DFT results

[r2SCAN+rVV10] polar orthorhombic (Pca21) ZrO2 with Ca on 3.12% of the cation sites and compensating vacancies on 1.56% of the O sites, 0% biaxial strain relative to the polar phase's (111) plane, lowest-energy orientation for this phase, one Zr31CaO63 SQS cell: mean q_B(Ca) = 1.58 e, mean q_B(Zr) = 2.69 e, mean q_B(O) = -1.35 e
[r2SCAN+rVV10] P42/nmc tetragonal Hf0.5Zr0.5O2, Ca on 3.12% of cation sites, compensating O vacancies on 1.56% of O sites, -2% biaxial strain relative to the polar phase's (111) plane, lowest-energy orientation for this phase, one Zr16Hf15CaO63 SQS cell (remark: the tetragonal cell is distorted, and is tetragonal only on average): mean q_B(Ca) = 1.58 e, mean q_B(Hf) = 2.73 e, mean q_B(Zr) = 2.69 e, mean q_B(O) = -1.36 e
[r2SCAN+rVV10] orthorhombic antipolar HfO2 (space group No. 61, Pbca) containing calcium on 3.12% of its cation sites and charge-balancing oxygen vacancies on 1.56% of its O sites, -3% biaxial strain relative to the polar phase's (111) plane, lowest-energy orientation for this phase, one Hf31CaO63 SQS cell: mean q_B(Ca) = 1.57 e, mean q_B(Hf) = 2.72 e, mean q_B(O) = -1.36 e